Compound  Case  Method  Remark  Result
the aqueous cleavage of the Si-Si bond of SiH2(SiH3)-SiH3 (a cluster model of silicon) by HF2⁻  6 further explicit waters, etchant at 1 mol/L, associative path  LC-ωPBE-D3(BJ)/SMD//B3LYP-D4  this method missed its lab check; rough, as its top isn't a saddle  activation free energy at 25 °C (largest rise from the reactants or any earlier minimum) 128.3 kJ mol⁻¹; log10 of the reaction rate per bond in 1/s from the Eyring equation at 25 °C with 1 M etchant -9.7
aqueous Si(SiH₃)₃–Cl + H₃O⁺ acid hydrolysis reaction (Si–Cl cleavage, cluster model of Si following a halogen etch)  reactants plus 6 explicit H2O, etchant conc. 1 M, direct non-adduct route  PBE0-D3(BJ)/SMD//B3LYP-D4  this method missed its lab check; probably too high, as the hydronium must stay beside the bond  activation free energy at 25 °C (largest rise from the reactants or any earlier minimum) 49.5 kJ mol⁻¹; log10 of the reaction rate per bond in 1/s from the Eyring equation at 25 °C with 1 M etchant 4.1
aqueous cleavage of the Ge-Ge bond of Ge(OGeH3)2(GeH3)-GeH3 (a cluster model of germanium under its native oxide) by water  in neat water with 3 additional explicit waters, associative route  ωB97M-V/C-PCM//B3LYP-D4  this method missed its lab check; ωB97M-V's barriers for Ge and SiGe are far above those from measured etch rates  activation free energy at 25 °C (largest rise from the reactants or any earlier minimum) 146.4 kJ mol⁻¹; per-bond log10 TST rate (rate in s⁻¹) in water alone at T = 25 °C -12.9
the aqueous cleavage of the Si-Ge bond of Si(GeH3)(OH)2-GeH3 (a cluster model of SiGe) by HF  2 further explicit waters, etchant at 1 mol/L, associative path  ωB97M-V/SMD//B3LYP-D4  this method missed its lab check; ωB97M-V's barriers for Ge and SiGe are far above those from measured etch rates  activation free energy at 25 °C (largest rise from the reactants or any earlier minimum) 63.9 kJ mol⁻¹; log10 of the reaction rate per bond in 1/s from the Eyring equation at 25 °C with 1 M etchant 1.6; per-bond log_10(k_TST/L mol⁻¹ s⁻¹) at 25 °C in the dilute limit 1.6
Si(OH)₂F–OSiH₃ + H2O (aqueous Si–O cleavage, SiO₂ cluster model)  1 M etchant, no further explicit water, associative pathway, an alternative to the lowest one found  DLPNO-CCSD(T)/CBS//B3LYP-D4 plus ωB97M-V/SMD solvation  this method missed its lab check  activation free energy at 25 °C (largest rise from the reactants or any earlier minimum) 136.9 kJ mol⁻¹
the aqueous oxidation of the Si-Si bond of SiH(OH)2-SiH3 (a cluster model of silicon) by ClO⁻  3 further explicit waters, etchant at 1 mol/L, an alternative to the lowest path found, one-step oxidation  PBE0-D3(BJ)/SMD//B3LYP-D4  this method missed its lab check; rough, as a constrained structure stands in for a saddle; only the oxidant's O transfer was searched, and its Cl transfer may be much faster  activation free energy at 25 °C (largest rise from the reactants or any earlier minimum) 41.8 kJ mol⁻¹
acidic hydrolysis of the Si-Si bond of SiH₂(OH)-SiH₃ (Si cluster model) by H₃O⁺(aq)  reactants plus 3 explicit H2O, etchant conc. 1 M, direct non-adduct route  r2SCAN-D4/SMD//B3LYP-D4  this method missed its lab check; probably too high, as the hydronium must stay beside the bond  activation free energy at 25 °C (largest rise from the reactants or any earlier minimum) 148.8 kJ mol⁻¹; log10 of the reaction rate per bond in 1/s from the Eyring equation at 25 °C with 1 M etchant -13.3
the aqueous cleavage of the Si-N bond of Si(OH)3-NHSiH3 (a cluster model of silicon nitride) by OH⁻  4 further explicit waters, etchant at 1 mol/L, an alternative to the lowest path found, associative path  PBE0-D3(BJ)/SMD//B3LYP-D4  this method missed its lab check; ωB97M-V's Si-N barriers are far below those from measured etch rates  activation free energy at 25 °C (largest rise from the reactants or any earlier minimum) 68.7 kJ mol⁻¹
GeH₂(OH)–SeGeH₃ + H2O (aqueous Ge–Se cleavage, GeSe cluster model)  direct pathway with no adduct intermediate, in pure water, 3 extra water molecules treated explicitly  ωB97M-V/SMD//B3LYP-D4  this method missed its lab check  activation free energy at 25 °C (largest rise from the reactants or any earlier minimum) 74.2 kJ mol⁻¹; per-bond log10 TST rate (rate in s⁻¹) in water alone at T = 25 °C -0.2
HF-mediated Si–N bond cleavage in the Si(OH)₃-NH₂ cluster model of SiN_x in water  associative path, 1 extra explicit water, 1 M etchant  r2SCAN-D4/SMD//B3LYP-D4  this method missed its lab check; another of the molecules may react from a side branch more easily; ωB97M-V's Si-N barriers are far below those from measured etch rates  activation free energy at 25 °C (largest rise from the reactants or any earlier minimum) 22.5 kJ mol⁻¹; log10 of the reaction rate per bond in 1/s from the Eyring equation at 25 °C with 1 M etchant 8.8
the aqueous cleavage of the Sn-O bond of Sn(OH)3-OIn(OH)2(H2O) (a cluster model of an oxide of In, Ga, Zn or Sn, such as IGZO or ITO) by water  3 further explicit waters, in pure water, hydrolysis  PBE0-D3(BJ)/SMD//B3LYP-D4  this method missed its lab check; the metal has fewer neighbors than in many solids, so may react far more easily than its film; the metal may hold too few waters; ωB97M-V's barriers on metals are below measured ones; forms with a further bridge, which can be much lower, were left out  activation free energy at 25 °C (largest rise from the reactants or any earlier minimum) 47.3 kJ mol⁻¹; per-bond log10 TST rate (rate in s⁻¹) in water alone at T = 25 °C 4.5
aqueous Si-Si bond cleavage of SiH₂-Si by F⁻ plus NH₄⁺, ten-atom silicon cage capped with H, edge site, as on the (100) face (cluster model)  1 M pre-complexed etchant, +3 explicit H2O, associative route  PBE0-D3(BJ)/SMD//B3LYP-D4  this method missed its lab check  activation free energy at 25 °C (largest rise from the reactants or any earlier minimum) 104.5 kJ mol⁻¹; log10(k_Eyring/s⁻¹) per bond at 25 °C with 1 mol/L pre-associated etchant -5.5